First-principles data

Mo2Ir5Pt intermetallic (Amm2), Nb_Mo (site 2 of 2), 1 out of 8
functional: GAM
remark: doubtful: it includes the strain energy of another functional's geometry
substitution energy: -1.18 eV

calcium iridium oxide (Ca5Ir3O12) (P-62m), C_O (4-fold site), 1 out of 24
functional: hybrid DFT (HSE06)
substitution energy: 3.92 eV

ZnAl2GeN4 (I-42m), Bi substituting for Zn, 1 in 5
functional: hybrid DFT (HSE06)
substitution energy: 6.64 eV

HfZr2CN2 (I4/mmm), P_C, 1 out of 5
functional: LAK
remark: doubtful: it includes the strain energy of another functional's geometry
substitution energy: 1.55 eV

GeCu2O4 (Fddd), vanadium dopant on a copper site, 1 out of 8
functional: hybrid DFT (HSE06)
remark: doubtful: it includes the strain energy of another functional's geometry
substitution energy: -3.16 eV

HgGa4As4Se (R3m), S_Se, 1 out of 4
functional: hybrid DFT (HSE06)
remark: doubtful: it includes the strain energy of another functional's geometry
substitution energy: -0.05 eV

Sb2Se2Te (R3m), Cu substituting for Sb (next to 3 Se and 3 Te), 1 in 14
functional: hybrid DFT (HSE06)
remark: doubtful: it includes the strain energy of another functional's geometry
substitution energy: 0.89 eV

scandium cobalt iron silicide (ScCoFeSi2) (I-4m2), Os_Fe, 1 out of 5
functional: hybrid DFT (HSE06)
remark: doubtful: it includes the strain energy of another functional's geometry
substitution energy: -1.30 eV

AsSe2 (C2/m), Bi_Se (next to 1 Se), 1 out of 24
functional: HSE06+D3(BJ)
remark: doubtful: it includes the strain energy of another functional's geometry
substitution energy: 0.68 eV

Y4SbAsSe2 (P2/m), Ge_Sb, 1 out of 4
functional: MACE-MPA-0 (machine-learned potential)
substitution energy: -0.06 eV

zinc telluride (P6_422), As_Zn, 1 out of 12
functional: hybrid DFT (HSE06)
substitution energy: 2.44 eV

Y2IrIn intermetallic (P4/mmm), Zn_In, 1 out of 8
functional: hybrid DFT (HSE06)
remark: doubtful: it includes the strain energy of another functional's geometry
substitution energy: 0.54 eV

silicon(IV) oxide (P1), Fe_Si (site 4 of 4), 1 out of 8
functional: DFT (PBEsol)
substitution energy: 6.42 eV

Ba3Pb5 intermetallic (Cmcm), Ag_Pb (11-fold site), 1 out of 20
functional: MACE-MPA-0 (machine-learned potential)
substitution energy: 0.59 eV

Y6Te3Se2 (C2/m), P substituting for Se, 1 in 6
functional: DFT-LDA
remark: doubtful: it includes the strain energy of another functional's geometry
substitution energy: 0.10 eV

Ba7Al13 (P-3m1), Ga substituting for Al (6-fold site), 1 in 26
functional: PET-MAD-S 1.6 (machine-learned potential)
substitution energy: -0.28 eV